GGA-PBEsol predicts that a neutral In vacancy (next to 12 Cu and 4 In) in HfCu8In3 in P3m1 (36-atom cell) has a density of electronic states g(E) within roughly 0.4 eV on either side of the Fermi level of 0.305 states/eV per atom.
HSE gives RuZn3Cd3 in C2/m a mean atomic volume of 18.2 Å³ per atom.
GGA-PBEsol gives Bi₂Ti₂O₇ (bismuth titanium oxide) in C2/m, No. 12 a formation enthalpy of -2.26 eV per atom.
PET-OMat-S (machine-learned potential) predicts that Au₆In₂Bi₃Sb (gold indium bismuth antimonide) in Pm, No. 6 has a mean atomic volume of 25.0 Å³ per atom.